Simulation summary

Eu on SiGe(001) | r2SCAN meta-GGA | interface energy per unit area -1.10 J/m²
Pd$_{16}$S$_{7}$(110) [I-43m]/GaN(110) [F-43m] interface | r2SCAN+rVV10 with HSE06 band edges (remark: this method failed a lab check: a barrier's change between two metals on one substrate) | Schottky barrier Φ$_{n}$ 1.15 eV | Schottky barrier Φ$_{p}$ 1.86 eV
Si$_{3}$N$_{4}$(10-10) [P31c] covered by RaF$_{2}$(110) [Fm-3m] | r2SCAN+rVV10 with HSE06 band edges | valence band offset ΔE$_{v}$ (positive if lower in the substrate) -6.55 eV | conduction band offset ΔE$_{c}$ (positive if lower in the substrate) -4.89 eV
Ba$_{2}$OTe(001) [P4/nmm]/ScAlN$_{2}$(010) [Pmc2$_{1}$] [wurtzite (10-10)] | r2SCAN+rVV10 | work of separation W$_{sep}$ 1.29 J/m² | shortest interatomic distance across the interface 2.77 Å | interface dipole potential -0.19 eV